Computed values

compound, space group, functional, result, measured
Ti3In2Ga, Cmmm, r²SCAN, shear modulus 63.2 GPa; Young's modulus 157 GPa; Poisson ratio 0.24; density 6.85 g/cm³; hydrostatic bulk modulus 99.7 GPa; universal anisotropy index 0.76, -
NiSnF4, C2/c, r2SCAN+U, mean electron effective mass 1.20 m_e, -
Na₂AgUSe₄ (sodium silver uranium selenide), "P2/m, monoclinic", r2SCAN+rVV10, net magnetic moment 0.00 μB/atom, -
Sr₂SiO₃Cl₂, "I4/m, tetragonal", HSE06, theoretical least direct gap 6.69 eV; theoretical band gap with spin-orbit coupling 6.69 eV, -
C₁₄H₁₂Cl₂Cu₂N₆, "C2/c, monoclinic", r2SCAN+rVV10, "electrons per atom (filled shells, H 1s) 0.6; band centre from the valence band top (filled shells, H 1s) -6.98 eV; electrons per atom (filled shells, Cl 3p) 5.7; band centre from the valence band top (filled shells, Cl 3p) -3.20 eV", -
K2MoCl2F4, C2/m, r2SCAN+U, field gradient Vzz (K) 1.18 ×10²¹ V/m²; field gradient's asymmetry (K) 0.09; quadrupole coupling size (K) 1.73 MHz; highest NQR line (K) 0.864 MHz; field gradient Vzz (Mo) -6.95 ×10²¹ V/m²; field gradient's asymmetry (Mo) 0.36, -
Mg2GaCrN4, Pmn21, r²SCAN, gap slope with pressure 1.7 meV/GPa; theoretical gap slope with log volume -0.26 eV; theoretical least direct gap slope with log volume -0.32 eV; log moment slope with log volume 0.55; hydrostatic bulk modulus 156 GPa, -
intermetallic BaSrRh₂In₄, "Amm2, orthorhombic", r²SCAN, plasma frequency 3.90 eV; rms Fermi velocity 5.74 ×10⁵ m/s; resistivity times mean free path 19.6 ×10⁻¹⁶ Ω m²; lowest plasma frequency 2.95 eV; highest plasma frequency 4.48 eV; resistivity times mean free path along best axis 14.7 ×10⁻¹⁶ Ω m², -
C₁₆H₆F₁₀N₂, "P1̄, triclinic", r2SCAN+rVV10, elastic constant (C11) 18.8 GPa; elastic constant (C12) 10.2 GPa; elastic constant (C13) 9.9 GPa; elastic constant (C22) 32.0 GPa; elastic constant (C23) 13.6 GPa; elastic constant (C33) 22.8 GPa, -
Sb₂O₃, "C2/m, monoclinic", r2SCAN+rVV10, energy above hull 65 meV/atom; cohesive energy 4.21 eV/atom; density 5.42 g/cm³; formation energy with spin-orbit coupling -1.370 eV/atom, "Sb2O3 (cubic, Fd-3m): formation enthalpy = -708.8 kJ/mol (298 K); Sb2O3 (phase not stated): cohesive energy = 4.0547 eV per atom (0 K); Sb2O3 (valentinite, Pccn): density = 5.79 g/cm³"
CaLaFeVO₆, "Pc, monoclinic", r2SCAN+U, formation energy -2.88 eV/atom, -
CaLaPd, P21/c, r²SCAN, theoretical band gap 0.00 eV, -